First-principles data

MgO [Fm-3m], B on Mg's site next to B on Mg's site, charge -1, C2v symmetry by HSE06 at r2SCAN's lattice → length of the 2nd shortest B–O bond at the defect center 1.441 angstrom, smallest bond length r(B–O) at the defect centre 1.439 angstrom